Crystal; Space group; Case; Method; Remark; Result
amorphous indium zinc oxide with an atomic In:Zn ratio of 1:5; -; "O atom (bonded to 1 In and 3 Zn; 3.73 Å from the defect) at interstitial H (charge +1; as a hydroxyl; nearest metals Zn at 2.3 Å, Zn at 2.4 Å, Zn at 2.5 Å, Zn at 2.5 Å and Zn at 2.8 Å)"; LAK on r²SCAN geometries; "such values missed their lab check; a learned potential made the glass"; ¹⁷O quadrupolar coupling constant C_Q 2.36 MHz
HfZrO4; Pc; N on O's site, on the O site with 2 Hf + 2 Zr neighbours at a mean 2.19 Å, net spin 0 μB at charge +7 and 1 μB at charge +6, in a metastable form at charge +6; DFT (r2SCAN); "it has rearranged away from the named sites; one charge is never the lowest (negative U); an unsure charge correction; a lower structure may be missing; the host also self-traps holes; such barriers missed their lab check, and real ones can be far lower"; classical thermal barrier for hole capture from the 1D configuration-coordinate model, starting charge state +6 0.81 eV
amorphous gallium zinc oxide with an atomic Ga:Zn ratio of 5:1; -; "O atom (bonded to 3 Ga; 2.83 Å from the defect) at interstitial H (charge +1; as a hydroxyl; nearest metals Ga at 2.3 Å, Ga at 2.4 Å, Ga at 2.6 Å, Zn at 2.6 Å and Ga at 3.1 Å)"; LAK on r²SCAN geometries; "such values missed their lab check; a learned potential made the glass"; ¹⁷O quadrupolar coupling constant C_Q 5.34 MHz
wurtzite aluminum nitride; -; ruthenium incorporated on the aluminum sublattice, charge -2, spin 3/2, about C3v symmetry, nucleus: Al with 4 N at 1.88 to 1.89 Å, 5.23 Å from the atom with the most spin; hybrid DFT (HSE06); the isotropic part lacks core polarization; "²⁷Al Fermi contact coupling A_iso 2.15 MHz; ²⁷Al dipolar hyperfine coupling b (A∥ = a_iso + 2b) 0.26 MHz"
HCOO on F-precovered Rh(111) (9.9 F/nm²); -; 1.01 nm² cell; rev-vdW-DF2; -; "nearest-neighbour O_ads–Rh_surf distance 2.03 Å; internal O-C bond length of the adsorbate 1.27 Å; internal C-H bond length of the adsorbate 1.10 Å"
amorphous In-Ga-Zn oxide (In:Ga:Zn = 1:4:1); -; O atom (neighbours Ga at 1.84 Å (which has 5 O), Ga at 1.89 Å (5 O), Ga at 2.01 Å (6 O)), defect-free, quenched sample 3; LAK ΔSCF on r²SCAN geometries; "not checked against measurements; a learned potential made the glass"; EB(O 1s) − ⟨EB(O 1s, defect-free film)⟩ -0.41 eV
monoclinic gallium oxide; -; complex of an oxygen vacancy and nitrogen incorporated on the oxygen sublattice, on the O site with 3 Ga neighbours at a mean 1.91 Å and the O site with 4 Ga neighbours at a mean 2.01 Å, net spin 1 μB at charge 0 and 0 μB at charge -1, in a metastable form at charge -1; HISS; one charge is never the lowest (negative U); "configuration-coordinate difference ΔQ between the q = 0 and q = -1 equilibrium geometries 3.65 amu^½ Å; maximum displacement of any atom between the q = 0 and q = -1 geometries 0.34 Å"
La2O3 in the amorphous state; -; reaction La-O + H2 → La-H + H-O of one molecule with one La-O bond, at one 2.39 Å bond picked for a low transition state and for a low product, with the attacked La bonded to 6 O, and the leaving O to 3 La at angles of 105° and 106° to the bond, with the molecule beside it, before it reacts; r²SCAN+rVV10; a learned potential made the glass; "QTAIM charge of the attacked La center 2.09 e; Bader charge of the leaving oxygen -1.35 e; net Bader charge on the reacting molecule's attacking H -0.14 e; Bader effective charge of the H atom that undergoes transfer 0.09 e"
intermediate in the aqueous cleavage of the Si-N bond of Si(NH2)3-NH2 (a cluster model of silicon nitride) by HF; -; "no further explicit waters, etchant at 1 mol/L, associative path; at this point: adduct"; B3LYP-D4/C-PCM; -; "distance between the central Si and the leaving N 2.047 Å; d(Si–F) of the new bond 1.719 Å; angle between the newly formed bond and the leaving-group bond 180 deg"
rocksalt magnesium oxide; -; lead incorporated on the magnesium sublattice, net spin 1 μB at charge +1 and 0 μB at charge 0; r²SCAN + one-dimensional multiphonon theory with HSE06 coupling; "other routes probably dominate; such values missed their lab check badly, and real capture can be far faster"; "direct NMP electron capture cross section, 300 K, charge state +1 2.2e-19 cm²; direct multiphonon hole capture cross-section at 300 K, charge state 0 2.7e-21 cm²"
clean wurtzite ZnO(10-10); -; "C atom (in C2H3O2; bonded to 2 O and C) of reacted acetic acid (split into C2H3O2 (on Zn) and H (on O)), coverage 0.75 per nm²"; HSE06 ΔSCF on r²SCAN+rVV10 geometries; "not checked against measurements; other products may be lower; less sure, as electrons probably drifted into a level that the hole pulls down"; chemical shift ΔEb of the carbon 1s binding energy relative to carbon bonded to 2 oxygen atoms and to carbon in AcOH vapour -1.54 eV
B replacing one Ge atom near the interface of the GeO2/Ge(001) stack after H addition; -; 3.6 Å into the Ge from interface 1; hybrid DFT (HSE06); one site in one model; net spin moment, q = -2 0.00 μB